Computed values

According to rev-vdW-DF2//r2SCAN+rVV10, the reaction F* + H* → HF(g) (recombinative desorption) at neighbouring atoms of two dimers in one row (Ge-F and Ge-H) on otherwise H-passivated Ge(001)-2×1 surface (slab model with a 2.56 nm² lateral cell) (remark: r2SCAN+rVV10 missed its lab check on barriers) has an activation energy E_a of 1.57 eV, an activation energy of the reverse reaction starting from the adsorbed products of 0.28 eV and a max(E_j − E_i) over all states i and later states j of the reaction path, including the desorbed state of 1.59 eV.